Calculations on a neutral N atom on C's site in H-covered 4H-SiC(0001) (periodic surface cell, 0.98 nm²) with r2SCAN+rVV10 yield a mean N–host bond distance with N in the 2nd atomic layer of 1.90 Å, a mean length of the N atom's bonds to the host (in the fourth atomic layer) of 1.91 Å and an average N–host bond length for N in the sixth atomic layer of 1.92 Å.